Calculated properties

1. Y-O bond breaking by HCl(aq) in Y2O3 modeled as an YCl2(H2O)-OY(OH)2(H2O) cluster, pathway with the new ligand coordinating to the metal first, 3 additional explicit waters, preformed etchant complex at 1 mol/L: B3LYP-D4/C-PCM (remark: this method missed its lab check; the metal has fewer neighbors than in many solids, so may react far more easily than its film; the metal may hold too few waters; ωB97M-V's barriers on metals are below measured ones; forms with a further bridge, which can be much lower, were left out) Gibbs energy rise at 25 °C (between the two points that set ωB97M-V's barrier) 43.4 kJ/mol
2. pristine AlN(10-10), reaction B(C2H5)3(g) → B(C2H5)2* + C2H5* (dissociative adsorption; B(C2H5)2 goes to the N atom and C2H5 to the Al atom) at two top atoms that face each other across a trough (bare Al and bare N), in-plane supercell area of 1.23 nm²: r2SCAN+rVV10 (remark: this method missed its lab check on barriers) activation barrier (from the adsorbed state) 0.30 eV, transition-state energy (relative to the separated reactants) -1.67 eV, reverse barrier 0.26 eV, overall barrier (largest rise from any state to a later one) 0.30 eV
3. transition state for diffusion of H into the Al-terminated θ-CuAl2(001) surface, 1.4 H atoms per nm², between the lowest-energy site up to 2.15 Å below the surface and the lowest-energy site 2.15–5 Å below it: rev-vdW-DF2 largest displacement of a host atom 0.26 Å, strain energy of the host lattice 0.37 eV
4. surface reaction CHCCHCCHO(ads) + O(ads) → CHCCHCCO(ads) + OH(ads) on Rh(100): r2SCAN+rVV10//rev-vdW-DF2 (remark: not checked against measurements) reaction energy (each species adsorbed separately) 0.06 eV